Calculations on the initial uptake of HfCl4 after the inhibitor (dimethylamino)trimethylsilane (100 Pa; a full layer wherever it stays) on TiN(111), with a full layer of NH in the places of the next N versus amorphous SiO2 with 4.1 OH per nm² (precursor pressure at the surface 10 Pa) with transition-state theory on rev-vdW-DF2//r2SCAN+rVV10 (no better than guessing on published processes) (remark: this method missed its lab check on sticking probabilities; first steps on ideal surfaces, not a film's selectivity; one patch of a glass that a learned potential made; the slab has a lower form; this approach missed its lab check on selectivity; uptake on SiO2 may be too high) yield a log10 of the uptake rate on NH-covered TiN over that on SiO2 (150 °C) of 16.5 and a log10 of the uptake rate on NH-covered TiN over that on SiO2 (250 °C) of 14.3.